DFT results

With N12, we obtain for MgCaK₂As₂ (space group P4̄m2, #115) (remark: doubtful) an average electronic part of the relative permittivity of 6.873 and a static refractive index n(0) averaged over directions of 2.622. With r2SCAN+D3(BJ)-ATM, we obtain for ordered Ga₀.₇₅Al₀.₂₅P₀.₅As₀.₅ (space group Fmm2, #42) (+1.8% shear, axes [010] and [001]) an average electronic part of the relative permittivity of 9.597 and a static refractive index n(0) averaged over directions of 3.098. With DFT-HSE06, we obtain for ordered Ba₁.₅Ca₀.₅IrAgN (space group Fmmm, #69) a calculated band gap of 0.00 eV. With DFT-r2SCAN, we obtain for CuMoFr₂I₆ (space group Fm3̄m, #225) (0.5 GPa) (remark: not the ground state) a magnetic moment per atom of 0.30 μ_B/atom. With DFT-HSE06, we obtain for Ni₂LaAsN (space group Cmcm, #63) an atomic volume of 14.4 Å³ per atom. With PET-MAD-S 1.6 (machine-learned potential), we obtain for Ni3Sn-type LaAl3 (space group P63/mmc) an atomic volume of 22.5 Å³ per atom. With optPBE-vdW, we obtain for CSi₃ (space group P6̄m2, #187) a density of states within about 0.2 eV of the Fermi energy of 0.133 states/eV per atom. Calculations on aluminum arsenate (space group P3₁21, #152) with DFT-r2SCAN yield a static dielectric constant κ of 4.9. With DFT-HSE06, we obtain for CdPb₆STe₆ (space group R3m, #160) (biaxial ε_∥ = +0.75%, (0001) plane) an a of 4.543 angstrom, a cell length c of 76.53 angstrom, a theoretical density of 7.843 g cm⁻³, an avg. NN distance r_NN of 3.165 angstrom, a min. Pb–1NN distance of 3.042 angstrom and a first-shell Pb bond distance (max.) of 3.261 angstrom. Calculations on ordered Si₀.₅Sn₀.₅ (space group Imm2, #44) (uniaxially strained by -4.5% along [001]) with MACE-MPA-0 (machine-learned potential) yield an atomic volume of 28.5 Å³ per atom. Calculations on ordered Sn₀.₁₂₅Si₀.₈₇₅ (space group Amm2, #38) with B3PW91 yield a calculated band gap of 1.29 eV. With v2-sregTM, we obtain for L12-ordered Pd₃Co a density of states within about 0.4 eV of the Fermi energy of 1.440 states/eV per atom, a DOS spin polarization near E_F of -66.45 % and a largest atomic spin magnetic moment of 2.134 μ_B. Measurements on Pd3Co (phase not stated) find an ordered moment of 1.92 μB (for Co, neutron diffraction).